Calculated properties

When interstitial Cr in Si2CN4 (space group Aea2) is calculated with DD-RSH-CAM, the dNN(Cr–N) at q = +3 is 2.02 Å, the dNN(Cr–N) at q = +2 is 2.13 Å, the dNN(Cr–N) at q = +1 is 2.30 Å, the dNN(Cr–C) at q = 0 is 2.00 Å, the dNN(Cr–C) at q = -2 is 2.02 Å and the dNN(Cr–C) at q = -4 is 1.99 Å.
We ran rev-vdW-DF2 on an ordered monolayer of the carboxylic acid C9H18O2 (R-COOH → RCOO* + H*, R = octyl, H* on a surface anion) on clean AlN(10-10) surface (4.32 molecules per nm², 2 per cell) and found that its count of tail torsion angles in the gauche state is 0 per cell, its average number of bonds to the surface is 1.5 per molecule and its average O–Al bond length (molecule–surface) is 1.84 Å.
We ran r2SCAN+rVV10 on the etch step CF3I(g) → CF3 (on 1 Ga) + I (on 1 Ga), where the CF3 is held only through its F, with no bond from its C to the surface (CF3I breaking its C-I bond) on clean GaN(10-10) surface (0.99 nm² cell) (remark: a far lower form of the product probably exists) and found that its ZPE correction to the reaction energy (separated reactants → product) is -0.04 eV.
We ran RPBE at r2SCAN's lattice on a defect pair of Al incorporated on the Ge sublattice and interstitial H in quartz-type GeO2 (charge 0, C1 symmetry, local vibrational mode: the 2nd highest of 6, a bend or wag of H across its bond to O) and found that its harmonic vibrational wavenumber is 1177 cm-1.
We ran CCSD(T)//ωB97X-D3(BJ) on dissociative electron capture by gaseous Ni(CO)(PF3) to form the Ni(CO)⁻ anion and neutral PF3 (remark: not checked against measurements; some of this molecule's thresholds have a large triples correction) and found that its reaction threshold energy from thermochemistry at 0 K is 0.93 eV.
We ran r2SCAN+rVV10//rev-vdW-DF2 on adsorbed SiH3SiH2SiH2 on the mixed Ru/Si-terminated (110) surface of CsCl-type RuSi with a precoverage of 14.4 Si atoms per nm² (0.97 nm² cell) (remark: the same calculation in rev-vdW-DF2 missed its lab check on clean surfaces; the surface itself rearranges; an adsorbate has partly split) and found that its E_ads − E_ads(clean surface), positive if weaker is 3.08 eV.
When a Zn atom (bonded to 3 O and 1 H; to 4 O without the defect; 1.68 Å from the defect) at an O vacancy with one H 2.1 Å away (charge -1; as H on metal; the missing O was bonded to 1 Ga and 2 Zn; the metals nearest to the vacant site are Ga at 1.4 Å, Zn at 1.7 Å, Zn at 1.7 Å, Zn at 2.9 Å and Ga at 3.2 Å) in a-GaZnO (Ga:Zn = 1:5) is calculated with r2SCAN (remark: not checked against measurements; a learned potential made the glass; metals trap two of the electrons, and in HSE06 such forms are almost never as stable as charge +1; without the cell's charged background, about 0.2 eV higher per unit of positive charge; with the core hole its sign may differ), the ΔEB(Zn 1s, initial state) with respect to the pristine-film Zn average is 0.63 eV and the change in the atom's initial-state Zn 1s binding energy on introducing the defect is 0.81 eV.
We ran PBEsol ΔSCF on r2SCAN+rVV10 geometries on a C atom (in C5H4; bonded to H and 2 C, and to Ir of the surface; C-C 1.42 to 1.48 Å, C-surface Ir 2.32 Å; one of 2 alike) of the adsorbed product of the step C5H5* → C5H4* + H* (earlier: Cp is adsorbed alone) on bare Ir(111) slab (coverage 0.98 per nm²) (remark: not checked against measurements; the product may have lower forms) and found that its core-level C 1s binding-energy shift (relative to C bonded to H and 2 C in gaseous CpH, C-C 1.35 to 1.46 Å, after adding the adsorbate-free surface's work function) is -0.45 eV.
We ran r2SCAN+rVV10 on the band of the up-and-down vibration of H bonded to three Mo (mixed with the in-plane vibration of H bonded to three Mo; one mode per cell) at the reacting site after the step NH3 → NH2* + H* (NH3 dissociates at a bond to H) on O-covered Mo(110) (2×1, 0.5 ML, threefold hollows) (1.1 nm² cell) (remark: not checked against measurements; the product may have lower forms) and found that its absolute IR intensity A per cell (E-field perpendicular to the surface) is 1.6 km/mol.
When the band of the antisymmetric Hf-Cl stretch of Cl bonded to Hf (mixed with the antisymmetric In-O stretch of O bonded to Hf and three In; the higher in wavenumber of 2 such; one mode per cell) at the reacting site after the step O-H* + HfCl4 → O-HfCl3* + HCl on hydroxylated bixbyite In2O3(111), with 3.4 bridging OH per nm² (1.8 nm² cell) is calculated with r2SCAN+rVV10 (remark: such values missed their lab check in r2SCAN+rVV10; the product may have lower forms; less sure, as it couples to atoms that were held), the ω_harm is 372 cm-1 and the ω_harm (D in place of H) is 357 cm-1.
When V_O–H complex near the a-HfO2/a-Al2O3 interface (5.5 Å into the amorphous HfO2 from interface 1) is calculated with HSE06 (remark: one site in one model; includes a wider rearrangement of the stack; not checked against measurements), the EB, positive when bound, relative to interstitial H 5.8 Å deep in amorphous HfO2, EF = E_CBM of amorphous HfO2 is -0.72 eV.
When a bilayer of PtSSe (S-Pt-Se from the bottom) on PtSSe (Se-Pt-S from the bottom) in AcB CaB stacking (sites lettered from the bottom, anions in capitals) is calculated with rev-vdW-DF2 with spin-orbit coupling (remark: not checked against measurements), the ⟨φ⟩_top − ⟨φ⟩_bottom (layer averages of the electrostatic potential at the atoms) is -92.0 mV.
We ran LAK on r2SCAN geometries on an O atom (bonded to 2 Ga and 2 Zn; 2.02 Å from the defect) at an O vacancy (charge +2; the missing O was bonded to 2 Ga and 2 Zn; nearest metals Ga at 1.9 Å, Zn at 2.4 Å, Ga at 2.4 Å, Zn at 2.5 Å and Zn at 3.6 Å) in amorphous In-Ga-Zn-O (In:Ga:Zn = 2:1:3) (remark: such values missed their lab check; a learned potential made the glass; includes a lasting rearrangement of the glass) and found that its ¹⁷O quadrupole coupling constant (C_Q) is -3.11 MHz.
We ran r2SCAN+rVV10//rev-vdW-DF2 on the reaction of adsorbed H2O with adsorbed F to give adsorbed HF and adsorbed OH on Rh(111) pre-covered with 11.9 F atoms per nm² (1.01 nm² cell) (remark: the same calculation in rev-vdW-DF2 missed its lab check on clean surfaces' barriers; an adsorbed state may be short-lived; the barrier may be too low, as DFT didn't follow the whole path; the slab's lower magnetic state isn't used) and found that its reverse barrier height, Eb,rev, from products at infinite separation on the surface is 1.11 eV.
When antipolar orthorhombic (Pbca) ZrO2 with La on 6.25% of the cation sites and Mo on 3.12% of the cation sites (stress-free, one quasi-random Zr29La2MoO64 cell) is calculated with PBEsol (remark: not checked against measurements), the energy above the polar orthorhombic phase (Pca2_1) is -10.5 meV per formula unit.
We ran HSE06 on interstitial N in InGaZnO4 (space group P2/m) (Ga and Zn ordered in rows, charge 0, spin 1/2, about Cs symmetry, nucleus: Zn with 4 O at 1.96 to 1.99 Å, 3.22 Å from the atom with the most spin, mean of 2 alike) (remark: the isotropic part lacks core polarization) and found that its isotropic part of the zinc-67 hyperfine coupling is -0.49 MHz and its Zn-67 anisotropic HFCC A_dip (A∥ = A_iso + 2A_dip) is 0.15 MHz.
We ran optB88-vdW//rev-vdW-DF2 on hydrogen loss from adsorbed SiHC(CH3)(NCH3)2 (SiHC(CH3)(NCH3)2* → SiC(CH3)(NCH3)2* + H*) on the Ni/Si-terminated NiSi(010) slab with bulk axes b < a < c (remark: not checked against measurements; the surface itself rearranges; a pose that displaces a surface atom is lower) and found that its ΔE of reaction with adsorbates at infinite separation is 0.02 eV.
When the etch step HBr(g) → Br (on 1 Y) + H (on 1 O) (HBr splitting its H-Br bond, starting over Y and O) on fluorinated Y2O3(111) surface of the bixbyite phase at a F coverage of 9.3 nm⁻² (1.94 nm² cell) is calculated with r2SCAN+rVV10 (remark: not checked against measurements; no saddle was found; the surface has many forms, and lower ones may exist), the activation barrier from the start of the path is 0.00 eV.
We ran spin-polarized r2SCAN+rVV10 on geometries relaxed without spin on (001)-oriented polar orthorhombic Hf0.5Zr0.5O2 (space group Pca2_1) between short-circuited titanium-terminated TiN(111) electrodes (8 cation planes thick, ordered alloy, rock-salt TiN strained to fit the film, single domain, polarization counted from cubic fluorite, with Al in place of all the outermost cations and 1/2 O removed for each outermost cation at its top interface, polarized away from the top interface) (remark: the same calculation in HSE06 missed its lab check; the film became distorted at an interface) and found that its Φn (P pointing away from the interface) is 1.52 eV, its electron Schottky barrier height with polarization pointing toward the interface is 0.37 eV, its hole Schottky barrier height with polarization pointing away from the interface is 3.06 eV and its EF − EV at the interface that the polarisation points towards is 4.22 eV.
When a single Ag adatom on Ti(0001) under 3% of biaxial tension is calculated with PBEsol (remark: the same calculation in r2SCAN+rVV10 missed its lab check on metal adatoms), the Ead, free-atom reference (negative for exothermic adsorption) is -3.242 eV.
We ran r2SCAN-D4/SMD//B3LYP-D4 on aqueous-phase oxidation of the Si-Si bond of SiH3-SiH3 (Si cluster model) by H2O2 (6 further explicit waters, etchant at 1 mol/L, multistep oxidation) (remark: this method missed its lab check; the change with temperature is unreliable) and found that its log10 of the reaction rate per bond in 1/s from the Eyring equation at 80 °C with 1 M etchant is -1.4.
When the reaction CoCp(CO)2* → Co(cyclo[CCHCHCHCH])(CO)2* + H* on Co/Si-terminated CoSi(100) precovered with 15.4 H per nm² (1.56 nm² cell) is calculated with harmonic transition-state theory on rev-vdW-DF2 (remark: this method missed its lab check on clean surfaces' barriers; the barrier may be too high, as the path starts above the reactants' lowest state; may be too fast, as any rise to the separated fragments isn't counted), the log10 of the rate constant of the forward reaction in s⁻¹ at 200 °C is 7.2, the log10 of the rate constant of the forward reaction in s⁻¹ at 300 °C is 8.2, the log10 of the rate constant of the forward reaction in s⁻¹ at 400 °C is 8.8 and the decadic logarithm of the reactive sticking coefficient at 300 °C in the absence of blocking by the layer is 0.0.
When an O atom (bonded to 2 Ga and 1 Zn; 2.90 Å from the defect) at interstitial H (charge -1; as a hydroxyl; nearest metals Ga at 2.5 Å, Ga at 2.6 Å, Zn at 2.6 Å, Zn at 2.9 Å and Zn at 3.4 Å) in amorphous Ga-Zn oxide (Ga:Zn = 1:1) is calculated with r2SCAN (remark: not checked against measurements; a learned potential made the glass; metals trap two of the electrons; includes a lasting rearrangement of the glass; without the cell's charged background, about 0.2 eV higher per unit of positive charge; with the core hole its sign may differ), the ΔEB(O 1s, initial state) with respect to the pristine-film O average is -0.13 eV and the change in the atom's initial-state O 1s binding energy on introducing the defect is -0.24 eV.
When an In atom (neighbours O at 2.04, 2.07, 2.08 and 2.08 Å; nearest metal Ga at 3.37 Å; 4.01 Å from the defect) at an O vacancy with one H 2.2 Å away (charge 0; as H on metal; the missing O was bonded to 3 Ga; the metals nearest to the vacant site are Ga at 1.6 Å, Ga at 1.7 Å, Ga at 2.4 Å, Ga at 3.7 Å and Ga at 3.7 Å) in amorphous In-Ga-Zn-O (In:Ga:Zn = 1:4:1) is calculated with HSE06 on r2SCAN geometries (remark: a learned potential made the glass; this form is never the stable one in HSE06), the s-like net spin within the atom's PAW radius is 0.000 electrons, the p-projected spin density integrated over the atomic PAW sphere is 0.000 electrons and the d contribution to the atomic spin moment inside the PAW sphere is 0.000 electrons.